First-principles data

Task: estimate the HSE06 result for oxygen vacancy with incorporated fluorine near the interface between amorphous La$_{2}$O$_{3}$ and the amorphous SiO$_{2}$ beneath it (distance from interface 1 into the amorphous La$_{2}$O$_{3}$: 1.8 Å) (remark: one site in one model; the defect moves or rebonds away from this site; a lower structure may be missing; includes a wider rearrangement of the stack; an unsure charge correction; not checked against measurements).
Answer: binding energy relative to interstitial F 5.2 Å into amorphous La$_{2}$O$_{3}$, bound positive, Fermi level at the amorphous La$_{2}$O$_{3}$ valence band edge 3.03 eV